Calculated properties

PBEsol predicts that Nb2MoO8 in C2/m, no. 12 has a DOS within ~0.4 eV of EF of 0.175 states/eV per atom.
r2SCAN+D3(BJ) gives Pd4In3Sn3 in P2/c, no. 13 a DOS within ~0.4 eV of EF of 0.350 states/eV per atom.
PBEsol gives PdGe2 in Cmce, no. 64 (+3% uniaxial strain along [001]) a DOS within ~0.4 eV of EF of 0.360 states/eV per atom, an E_strain of 6.073 meV/atom and a stress along the uniaxial loading direction (positive for tension) of 3.590 GPa.
PBEsol gives PdSnTeSe3 in P21, no. 4 (+2% uniaxial strain along [010], other dimensions held) a DOS within ~0.4 eV of EF of 0.321 states/eV per atom, an E_strain of 2.586 meV/atom and a stress along the uniaxial loading direction (positive for tension) of 1.583 GPa.
rev-vdW-DF2 gives TaNbS4 in Cm, no. 8 a DOS within ~0.4 eV of EF of 0.672 states/eV per atom and a relative energy E_rel (reference: Pm ordering) of 0.738 meV/atom.
PBEsol gives La8P3NS3 in R-3m, no. 166 (-2% biaxial strain in the (10-10) plane) a DOS within ~0.4 eV of EF of 0.591 states/eV per atom, an E_strain of 8.047 meV/atom and an average in-plane stress (tensile positive) of -2.454 GPa.
rev-vdW-DF2 predicts that Te3As4 in R-3m, no. 166 (+3% uniaxial strain along [0001], other dimensions held) (remark: doubtful: the k-mesh, or the interpolation on it, may be too coarse) has a DOS within ~0.4 eV of EF of 0.201 states/eV per atom.
rVV10 predicts that TiWS2Se2 in P-3m1, no. 164 (+1% biaxial strain in the (0001) plane, other dimensions held) has a DOS within ~0.4 eV of EF of 0.319 states/eV per atom, an E_strain of 2.652 meV/atom and an average in-plane stress (tensile positive) of 2.012 GPa.
vdW-DF2 gives Ni3Sn2In in Cmcm a DOS within ~0.4 eV of EF of 0.509 states/eV per atom.
PBEsol gives Ba2CaCu2Tl2O8 in I4/mmm (+2.4% uniaxial strain along [100], other dimensions held) a DOS within ~0.4 eV of EF of 0.153 states/eV per atom, an E_strain of 3.645 meV/atom and a stress along the uniaxial loading direction (positive for tension) of 3.768 GPa.
HSE06 gives Ga8C4S2TeSe in Imm2, no. 44 a DOS within ~0.4 eV of EF of 0.204 states/eV per atom.
LDA gives Ta6W5Nb in Immm (-1.5% biaxial strain in the (001) plane, other dimensions held) a DOS within ~0.4 eV of EF of 0.817 states/eV per atom.
rev-vdW-DF2 predicts that MoSn3S7Te in P3m1, no. 156 has a DOS within ~0.4 eV of EF of 0.423 states/eV per atom.
PBEsol gives La2CuO4 in Cmce (+1.5% biaxial strain in the (001) plane) a DOS within ~0.4 eV of EF of 0.151 states/eV per atom, an E_strain of 3.658 meV/atom and an average in-plane stress (tensile positive) of 3.038 GPa.
HSE06 predicts that PtPd2Sn in P4/mmm, no. 123 has a DOS within ~0.4 eV of EF of 0.221 states/eV per atom.
PBEsol predicts that monoclinic Nb6C5 has a DOS within ~0.4 eV of EF of 0.348 states/eV per atom, a Voigt–Reuss–Hill shear modulus of 175.7 GPa, a modulus of elasticity (Hill average) of 429.7 GPa, a Voigt-Reuss-Hill Poisson ratio ν_VRH of 0.223, a polycrystalline longitudinal sound velocity of 7.946 km/s and a transverse elastic wave velocity in the polycrystal of 4.747 km/s.